Calculated properties

Sc4Te3SeCl4 [Fmm2]
functional: CAM-B3LYP
remark: doubtful: it includes the strain energy of another functional's geometry
ScSeCl–ScTeCl mixing energy (Pmmn endmembers as reference): 10.99 meV/atom